Tl₄PaU₃O₁₂ [Im3̄m] by HSE06 => max. abs. magnetic moment per U atom (within atomic spheres) 0.90 μB
Tl₂CdUBr₈ [P2/m] by HSE06 => max. abs. magnetic moment per U atom (within atomic spheres) 1.94 μB
Co3RhAs4 [Pm] by HSE06 => max. abs. magnetic moment per Co atom (within atomic spheres) 1.59 μB
CuTiO₃ (copper titanate) [P1̄] by HSE06 => max. abs. magnetic moment per Cu atom (within atomic spheres) 0.75 μB, max. abs. magnetic moment per O atom (within atomic spheres) 0.11 μB
TlBaVF₆ [P3m1] by HSE06 => max. abs. magnetic moment per V atom (within atomic spheres) 1.54 μB
Tl₃CoCl₅ [I4/mcm] by HSE06 => max. abs. magnetic moment per Co atom (within atomic spheres) 2.58 μB
CrF₃ (chromium trifluoride) [Pnma] by HSE06 => max. abs. magnetic moment per Cr atom (within atomic spheres) 2.42 μB [experimental value: CrF3 (R-3c): ordered moment 3 μB (for Cr, 4.2 K)]
Na₂LaIrO₆ [P2₁/c] by HSE06 => max. abs. magnetic moment per Ir atom (within atomic spheres) 0.82 μB, max. abs. magnetic moment per O atom (within atomic spheres) 0.20 μB
YMo16O44 [P1] by HSE06 => max. abs. magnetic moment per Mo atom (within atomic spheres) 1.22 μB, max. abs. magnetic moment per O atom (within atomic spheres) 0.14 μB
Cs₂Li₂NbTe₄ [C222] by HSE06 => max. abs. magnetic moment per Nb atom (within atomic spheres) 0.69 μB
BaAgF₆ [P1̄] by HSE06 => max. abs. magnetic moment per Ag atom (within atomic spheres) 0.38 μB, max. abs. magnetic moment per F atom (within atomic spheres) 0.23 μB
K₂NaIrO₄ [I4̄] by HSE06 => max. abs. magnetic moment per Ir atom (within atomic spheres) 0.70 μB, max. abs. magnetic moment per O atom (within atomic spheres) 0.21 μB
FeZrCl₆ [C2/c] by HSE06 => max. abs. magnetic moment per Fe atom (within atomic spheres) 3.61 μB
C₁₈H₂₄CuN₂O₁₂ [P1̄] by HSE06 => max. abs. magnetic moment per Cu atom (within atomic spheres) 0.77 μB
MnTa₃(PO₄)₆ [P1] by HSE06 => max. abs. magnetic moment per Mn atom (within atomic spheres) 3.34 μB
FeAl₂Cl₈ [C2/m] by HSE06 => max. abs. magnetic moment per Fe atom (within atomic spheres) 3.63 μB
Ag₆Zn₃F₁₄ [P3] by HSE06 => max. abs. magnetic moment per Ag atom (within atomic spheres) 0.22 μB
Ca3Cu2O5 [Immm] by HSE06 => max. abs. magnetic moment per Cu atom (within atomic spheres) 0.64 μB
HgVCl2 [P-3m1] by HSE06 => max. abs. magnetic moment per V atom (within atomic spheres) 2.47 μB
Sr₂MgPtO₆ [R3̄] by HSE06 => max. abs. magnetic moment per Pt atom (within atomic spheres) 0.66 μB, max. abs. magnetic moment per O atom (within atomic spheres) 0.17 μB
Li₂MoBr₆ [R3̄] by HSE06 => max. abs. magnetic moment per Mo atom (within atomic spheres) 1.54 μB
PdPt₂F₉ [C2] by HSE06 => max. abs. magnetic moment per Pd atom (within atomic spheres) 0.82 μB
NiTeO₄ [P2/m] by HSE06 => max. abs. magnetic moment per Ni atom (within atomic spheres) 1.71 μB
BaCuAs₂O₇ [P2₁/c] by HSE06 => max. abs. magnetic moment per Cu atom (within atomic spheres) 0.77 μB
MgFe₃O(PO₄)₃ [P2₁/m] by HSE06 => max. abs. magnetic moment per Fe atom (within atomic spheres) 4.06 μB, max. abs. magnetic moment per O atom (within atomic spheres) 0.12 μB
Ti₃SCl₇ [P3] by HSE06 => max. abs. magnetic moment per Ti atom (within atomic spheres) 0.81 μB
Pm2MnCl8 [C2/m] by HSE06 (remark: 4f moments left out) => max. abs. magnetic moment per Mn atom (within atomic spheres) 4.52 μB
Tl₂PbV₃F₁₂ [C2/m] by HSE06 => max. abs. magnetic moment per V atom (within atomic spheres) 1.89 μB
CuCoCl₃ [C2/m] by HSE06 => max. abs. magnetic moment per Co atom (within atomic spheres) 2.56 μB
CeCr₄Am₃O₁₂ [Pm] by HSE06 => max. abs. magnetic moment per Am atom (within atomic spheres) 5.46 μB, max. abs. magnetic moment per Cr atom (within atomic spheres) 2.41 μB, max. abs. magnetic moment per Ce atom (within atomic spheres) 0.94 μB
ordered CuW₀.₇₅Mo₀.₂₅O₄ [P1] by HSE06 => max. abs. magnetic moment per Cu atom (within atomic spheres) 0.77 μB
TlRu₂O₈ [C2/m] by HSE06 => max. abs. magnetic moment per Ru atom (within atomic spheres) 0.21 μB